Simulation summary

Compound & Case & Functional & Remark & Distortion energy of the surface on adsorption [eV] & Deformation energy of the adsorbate [eV] & Adsorbate-surface interaction energy relative to the deformed fragments [eV] & Nonlocal dispersion component of E_ads [eV] & Zero-point energy change upon adsorption (ΔZPE) [eV] & Highest harmonic ν̃ of the adsorbate [cm^-1] \\
\hline
PH3 on an otherwise clean Ir(111) surface & molecular adsorbate, areal density 0.98 nm⁻² & r2SCAN+rVV10 & at best metastable, as a reacted form is lower in r2SCAN+rVV10 & 0.15 & 0.08 & -2.33 & -0.26 & 0.11 & 2427 \\